chalcopyrite CuBS2; r²SCAN; formation energy: -0.45 eV/atom
Pt2Be [Cmcm]; r²SCAN; formation energy: -0.51 eV/atom
cesium auride [P63/mmc]; GGA-PBE; formation energy: -0.29 eV/atom
LiMnCrCl6 [R3]; GGA-PBE; formation energy: -1.28 eV/atom